Computed values

DFT-PBEsol predicts that Al₅NiSc₃ [No. 189] (on the lattice of La3NiAl5) has a bulk resistivity at room temperature of 47.3 micro-ohm cm.
DFT-r2SCAN predicts that Mo₃Ti₃Ge₂Si [No. 189] (remark: doubtful) has a bulk resistivity at room temperature of 114.9 micro-ohm cm.
DFT-r2SCAN gives V₂Zr₄C₃ [No. 157] (on the lattice of Nb4V2C3) a bulk resistivity at room temperature of 77.7 micro-ohm cm.
DFT-r2SCAN gives InIr₂Y₂ [No. 71] a bulk resistivity at room temperature of 53.6 micro-ohm cm.
DFT-PBEsol gives NbWMoSi6 [Fmm2] a bulk resistivity at room temperature of 19.1 micro-ohm cm.
DFT-PBEsol gives SnGaAu [No. 216] a bulk resistivity at room temperature of 15.0 micro-ohm cm.
DFT-PBEsol predicts that AlMo₂ [No. 139] has a bulk resistivity at room temperature of 40.6 micro-ohm cm.
DFT-r2SCAN gives Al₂AgNiRu [No. 107] (+2.25% biaxial strain in the (001) plane) a bulk resistivity at room temperature of 12.0 micro-ohm cm.